First-principles data

At the GGA-PBE level, CeCu2P2 (I4/mmm) shows a V/N of 16.1 Å³/atom.
At the r2SCAN meta-GGA level, hexagonal SrLa$_2$Zn$_3$Sn$_3$ (#193) shows an E$_f$ of -0.67 eV atom⁻¹.
At the GGA-PBE level, CoRh2Te4 (Fd-3m) shows a V/N of 23.0 Å³/atom.
At the r2SCAN meta-GGA level, tetragonal YbClF (#129) shows a V/N of 17.2 Å³/atom.
According to r2SCAN0, rhombohedral LiBePO$_4$ (lithium beryllium phosphate) (#146) has a magnetic moment per atom of 0.00 μB per atom.
According to an optimally tuned hybrid (PBE-based), rhombohedral Sc$_2$(SO$_4$)$_3$ (scandium sulfate) (#167) has a theoretical optimally tuned hybrid-functional separation between the lowest direct gap and the fundamental gap of 0.06 eV, an optimally tuned short-range exact-exchange fraction of 39.8 % and a ⟨r²⟩ − ⟨r⟩² of the Wannier function used for tuning of 3.02 Å².
At the r2SCAN meta-GGA level, trigonal Cs$_5$Au$_3$TeO$_3$ (#164) shows a density ρ of 5.78 g/cm^3, a decomposition energy (negative if stable) of 95 meV/atom and a cohesive energy of 3.00 eV atom⁻¹.
At the HSE06 hybrid DFT level, monoclinic LiCoGaH$_5$ (#11) shows a theoretical electronic band gap of 0.74 eV.
At the r2SCAN meta-GGA level, monoclinic NaNi$_3$AlO$_5$ (#10) shows a density ρ of 5.48 g/cm^3, a decomposition energy (negative if stable) of 48 meV/atom and a cohesive energy of 5.06 eV atom⁻¹.
According to r2SCAN meta-GGA, NpPd2Ge2 (P21/m) has a largest atom-resolved magnetic moment of 3.85 Bohr magnetons, a J$_s$ of 0.00 T, a magnitude of the spin polarisation of the Fermi-level density of states of 0.0 % and an energy of the lowest non-ferromagnetic order relative to the ferromagnetic state of -16 meV per magnetic atom.
According to r2SCAN meta-GGA, LaReN3 (R-3c) has an E$_f$ of -0.94 eV atom⁻¹.
According to r2SCAN meta-GGA, Ni2TeO6 (P312) has a magnetic moment per atom of 0.00 μB per atom.